DFT results

When a (0001)-oriented surface of C40 TaGe2 (6.7-Å-thick slab) is calculated with GGA-PBEsol, the E_vac − EF is 4.37 eV. We ran PET-OMat-S+D3(BJ) (machine-learned potential) on a neutral Al vacancy (site 2 of 3) in In3Al3As2Sb4 (P3m1) (48-atom cell, from the pure elements) and found that its formation energy is 2.43 eV. We ran PET-OMAD-S (machine-learned potential) on ordered Al0.125Ga0.875P0.25As0.75 (Cm) and found that its V/N is 22.1 A^3/atom. When In2SbBi (P4mm) is calculated with PBE+D3(BJ), the V/N is 28.5 A^3/atom. When the (11-20) surface of δ-AuSn (P63/mmc) (6.5 Å film) is calculated with GGA-PBE, the E_vac − EF is 4.42 eV. When ordered CdSe0.5Te0.5 (R3m) is calculated with GGA-PBE, the a-axis length is 4.533 Å, the c lattice constant is 22.20 Å, the theoretical density is 5.440 g/cm3, the mean distance to the closest neighbouring atom is 2.730 Å and the shortest nearest-neighbor distance is 2.679 Å. When L12 PdAu3 (Pm-3m) is calculated with GGA-PBEsol, the a-axis length is 4.027 Å. When a neutral Si-site vacancy (site 2 of 3) in ordered TiSi0.75Ge0.25 (P2/m) (periodic cell with 32 atoms) is calculated with DFT-LDA, the density of electronic states g(E) within roughly 0.4 eV on either side of the Fermi level is 0.664 states/eV per atom. We ran DFT-LDA on a (001)-oriented surface of AgCuSn intermetallic (I4/mmm) (19.2-Å-thick slab) and found that its density of electronic states g(E) within roughly 0.2 eV on either side of the Fermi level is 0.330 states/eV per atom. When the (0001) surface of hexagonal Gd2O3 (P-3m1) (5.8 Å film) is calculated with GGA-PBEsol, the ionization potential is 5.86 eV. We ran DFT-LDA on In4SbAs3 (P-43m) and found that its theoretical E_gap is 0.00 eV. We ran WC on a (110)-oriented surface of Mn2AuAl intermetallic (Pmmm) (9.0-Å-thick slab) (remark: doubtful: it includes the strain energy of another functional's geometry) and found that its specific surface energy is 1.50 J/m2. We ran r²SCAN on TiSb2 (I4/mcm) and found that its a-axis length is 6.702 Å and its c lattice constant is 5.799 Å. Experimentally, it has a = 6.666, c = 5.817 Å (CuAl2 type). When Ge substituting for Sb in half-Heusler NiMnSb (F-43m) (12.5% Ge) is calculated with DFT-LDA, the density of electronic states g(E) within roughly 0.4 eV on either side of the Fermi level is 0.302 states/eV per atom, the electron spin polarization in an energy window around EF is 72.32 %, the total spin magnetic moment of the cell is 31 Bohr magnetons and the maximum spin magnetic moment on a single atom is 3.905 Bohr magnetons. We ran GGA-PBEsol on Mg2HgZn3O6 (C2) and found that its V/N is 12.6 A^3/atom. We ran GGA-PBE on Pd6Si2Ge (P-6) and found that its density of electronic states g(E) within roughly 0.4 eV on either side of the Fermi level is 0.223 states/eV per atom.